When an In atom (with a share of the trapped electrons; neighbours O at 2.08, 2.17, 2.27 and 2.54 Å; nearest metal Ga at 2.61 Å; 1.46 Å from the defect) at an O vacancy (charge 0; the missing O was bonded to 2 In and 1 Ga; nearest metals In at 1.5 Å, Ga at 1.9 Å, Zn at 3.0 Å, In at 3.1 Å and Ga at 3.4 Å) in InGaZnO$_4$ (amorphous, low density, 4.75 g/cm³) is calculated with DFT (r2SCAN) (remark: such values missed their lab check, which had only other elements; a learned potential made the glass; includes a lasting rearrangement of the glass; the sign means little, as η is near 1), the indium-115 quadrupolar coupling C_Q is -347 MHz and the electric-field-gradient (EFG) asymmetry η is 0.97. When an In atom (bonded to 5 O at 2.03 to 2.36 Å) in amorphous In-Ga-Zn oxide (In:Ga:Zn = 3:2:1) (defect-free, quenched sample 2) is calculated with DFT (r2SCAN) (remark: such values missed their lab check, which had only other elements; a learned potential made the glass), the indium-115 quadrupolar coupling C_Q is -162 MHz and the electric-field-gradient (EFG) asymmetry η is 0.87. When an In atom (bonded to 5 O; to 6 O without the defect; 2.47 Å from the defect) at an O vacancy (charge 0; the missing O was bonded to 3 In; nearest metals In at 1.5 Å, In at 2.1 Å, In at 2.5 Å, Zn at 2.8 Å and Zn at 3.3 Å) in a-In–Ga–Zn–O with cation ratio In:Ga:Zn = 4:2:3 is calculated with LAK on r²SCAN geometries (remark: such values missed their lab check, which had only other elements; a learned potential made the glass), the indium-115 quadrupolar coupling C_Q is 272 MHz. We ran HSE06 on r²SCAN geometries on an In atom (bonded to 6 O; 3.96 Å from the defect) at interstitial H (charge -1; as a hydroxyl; nearest metals In at 2.5 Å, Zn at 2.6 Å, In at 2.7 Å, In at 2.7 Å and In at 3.0 Å) in a-In–Ga–Zn–O with cation ratio In:Ga:Zn = 4:1:1 (remark: such values missed their lab check, which had only other elements; a learned potential made the glass; it may ionize in a larger cell; metals trap two of the electrons, and in HSE06 such forms are almost never as stable as charge +1; the sign means little, as η is near 1) and found that its indium-115 quadrupolar coupling C_Q is 145 MHz. We ran DFT (r2SCAN) on an In atom (bonded to 5 O at 2.04 to 2.13 Å) in amorphous In-Ga oxide (In:Ga = 3:1) (defect-free, quenched sample 1) (remark: such values missed their lab check, which had only other elements; a learned potential made the glass) and found that its indium-115 quadrupolar coupling C_Q is 269 MHz and its electric-field-gradient (EFG) asymmetry η is 0.34. We ran r²SCAN with semicore states on an In atom (bonded to 5 O at 2.10 to 2.26 Å) in a-In–Ga–Zn–O with cation ratio In:Ga:Zn = 10:1:1 (pristine, quenched model 3) (remark: such values missed their lab check, which had only other elements; a learned potential made the glass) and found that its indium-115 quadrupolar coupling C_Q is -103 MHz. We ran HSE06 on r²SCAN geometries on an In atom (bonded to 6 O; 3.54 Å from the defect) at interstitial H (charge -1; as a hydroxyl; nearest metals In at 2.6 Å, In at 2.7 Å, In at 3.0 Å, In at 3.2 Å and In at 3.2 Å) in amorphous-phase In$_2$O$_3$ (remark: such values missed their lab check, which had only other elements; a learned potential made the glass; it may ionize in a larger cell; metals trap two of the electrons, and in HSE06 such forms are almost never as stable as charge +1; includes a lasting rearrangement of the glass; the sign means little, as η is near 1) and found that its indium-115 quadrupolar coupling C_Q is 195 MHz. When an In atom (bonded to 6 O at 2.09 to 2.32 Å) in a-In–Ga–Zn–O with cation ratio In:Ga:Zn = 5:1:6 (pristine, quenched model 4) is calculated with DFT (r2SCAN) (remark: such values missed their lab check, which had only other elements; a learned potential made the glass; the sign means little, as η is near 1), the indium-115 quadrupolar coupling C_Q is -91 MHz and the electric-field-gradient (EFG) asymmetry η is 0.98. When an In atom (bonded to 6 O; 3.58 Å from the defect) at an O vacancy (charge 0; the missing O was bonded to 2 In and 2 Zn; nearest metals In at 1.5 Å, Zn at 1.9 Å, In at 2.6 Å, Zn at 3.0 Å and Zn at 3.0 Å) in amorphous InZnO_x (In/Zn = 1/2) is calculated with DFT (r2SCAN) (remark: such values missed their lab check, which had only other elements; a learned potential made the glass), the indium-115 quadrupolar coupling C_Q is 122 MHz and the electric-field-gradient (EFG) asymmetry η is 0.81. When an In atom (bonded to 6 O at 2.05 to 2.56 Å) in a-In–Ga–Zn–O with cation ratio In:Ga:Zn = 2:1:1 (pristine, quenched model 2) is calculated with HSE06 on r²SCAN geometries (remark: such values missed their lab check, which had only other elements; a learned potential made the glass), the indium-115 quadrupolar coupling C_Q is 288 MHz. We ran HSE06 on r²SCAN geometries on an In atom (bonded to 6 O; 3.72 Å from the defect) at an O vacancy holding one H (charge +1; as H on metal; the missing O was bonded to 3 In; nearest metals In at 2.1 Å, In at 2.1 Å, In at 2.1 Å, Ga at 3.5 Å and In at 3.8 Å) in amorphous In-Ga-Zn oxide (In:Ga:Zn = 3:1:1) (remark: such values missed their lab check, which had only other elements; a learned potential made the glass) and found that its indium-115 quadrupolar coupling C_Q is 226 MHz. When an In atom (with a share of the trapped electrons; neighbours O at 2.16, 2.17, 2.21 and 2.25 Å; nearest metal Zn at 2.62 Å; 2.85 Å from the defect) at interstitial H (charge -1; as a hydroxyl; nearest metals Zn at 2.4 Å, Zn at 2.4 Å, Zn at 2.6 Å, In at 2.9 Å and In at 3.0 Å) in a-In–Ga–Zn–O with cation ratio In:Ga:Zn = 2:1:2 is calculated with DFT (r2SCAN) (remark: such values missed their lab check, which had only other elements; a learned potential made the glass; it may ionize in a larger cell; metals trap two of the electrons, and in HSE06 such forms are almost never as stable as charge +1; includes a lasting rearrangement of the glass), the indium-115 quadrupolar coupling C_Q is -198 MHz and the electric-field-gradient (EFG) asymmetry η is 0.57. We ran LAK on r²SCAN geometries on an In atom (bonded to 6 O at 2.06 to 2.29 Å) in a-In–Ga–Zn–O with cation ratio In:Ga:Zn = 5:1:3 (pristine, quenched model 4) (remark: such values missed their lab check, which had only other elements; a learned potential made the glass; the sign means little, as η is near 1) and found that its indium-115 quadrupolar coupling C_Q is -176 MHz. When an In atom (bonded to 5 O; 3.53 Å from the defect) at an O vacancy holding one H (charge -1; as H on metal; the missing O was bonded to 2 In, 1 Ga and 1 Zn; nearest metals Ga at 1.9 Å, Zn at 1.9 Å, In at 2.1 Å, In at 2.3 Å and In at 3.7 Å) in amorphous In-Ga-Zn oxide (In:Ga:Zn = 3:1:2) is calculated with LAK on r²SCAN geometries (remark: such values missed their lab check, which had only other elements; a learned potential made the glass; metals trap two of the electrons, and in HSE06 such forms are almost never as stable as charge +1), the indium-115 quadrupolar coupling C_Q is -265 MHz. We ran HSE06 on r²SCAN geometries on an In atom (neighbours O at 2.09, 2.10 and 2.17 Å; H at 1.75 Å; nearest metal In at 3.42 Å; 1.75 Å from the defect) at interstitial H (charge -1; as H on metal; nearest metals In at 1.7 Å, In at 3.1 Å, In at 3.2 Å, Ga at 3.4 Å and Ga at 3.5 Å) in a-In–Ga–Zn–O with cation ratio In:Ga:Zn = 2:2:1 (remark: such values missed their lab check, which had only other elements; a learned potential made the glass; usually not the lowest form at this charge; includes a lasting rearrangement of the glass) and found that its indium-115 quadrupolar coupling C_Q is -347 MHz and its electric-field-gradient (EFG) asymmetry η is 0.83. When an In atom (bonded to 6 O at 2.03 to 2.58 Å) in amorphous In-Ga-Zn oxide (In:Ga:Zn = 1:2:1) (defect-free, quenched sample 3) is calculated with DFT (r2SCAN) (remark: such values missed their lab check, which had only other elements; a learned potential made the glass; the sign means little, as η is near 1), the indium-115 quadrupolar coupling C_Q is 313 MHz and the electric-field-gradient (EFG) asymmetry η is 0.99. We ran LAK on r²SCAN geometries on an In atom (bonded to 5 O; 3.05 Å from the defect) at an O vacancy (charge +2; the missing O was bonded to 1 In, 1 Ga and 2 Zn; nearest metals Zn at 2.1 Å, Zn at 2.2 Å, In at 2.4 Å, Ga at 2.5 Å and In at 3.0 Å) in a-In–Ga–Zn–O with cation ratio In:Ga:Zn = 2:1:3 (remark: such values missed their lab check, which had only other elements; a learned potential made the glass) and found that its indium-115 quadrupolar coupling C_Q is 167 MHz. When an In atom (bonded to 5 O; 2.57 Å from the defect) at interstitial H (charge -1; as a hydroxyl; nearest metals Ga at 2.5 Å, In at 2.6 Å, Ga at 2.8 Å, In at 3.2 Å and In at 3.3 Å) in amorphous InGaO_x (In/Ga = 1/1) is calculated with LAK on r²SCAN geometries (remark: such values missed their lab check, which had only other elements; a learned potential made the glass; metals trap two of the electrons, and in HSE06 such forms are almost never as stable as charge +1), the indium-115 quadrupolar coupling C_Q is -144 MHz. We ran DFT (r2SCAN) on an In atom (bonded to 5 O; to 6 O without the defect; 2.46 Å from the defect) at an O vacancy holding one H (charge -1; as H on metal; the missing O was bonded to 3 In and 1 Zn; nearest metals In at 1.7 Å, In at 2.3 Å, In at 2.5 Å, In at 2.5 Å and Zn at 3.5 Å) in amorphous In-Zn oxide (In:Zn = 1:1) (remark: such values missed their lab check, which had only other elements; a learned potential made the glass; it may ionize in a larger cell; metals trap two of the electrons, and in HSE06 such forms are almost never as stable as charge +1) and found that its indium-115 quadrupolar coupling C_Q is -163 MHz and its electric-field-gradient (EFG) asymmetry η is 0.54. When an In atom (bonded to 6 O; 4.00 Å from the defect) at interstitial H (charge -1; as a hydroxyl; nearest metals In at 2.4 Å, In at 2.7 Å, In at 2.7 Å, In at 2.7 Å and In at 2.8 Å) in amorphous InZnO_x (In/Zn = 5/1) is calculated with LAK on r²SCAN geometries (remark: such values missed their lab check, which had only other elements; a learned potential made the glass; it may ionize in a larger cell; metals trap two of the electrons, and in HSE06 such forms are almost never as stable as charge +1), the indium-115 quadrupolar coupling C_Q is -195 MHz.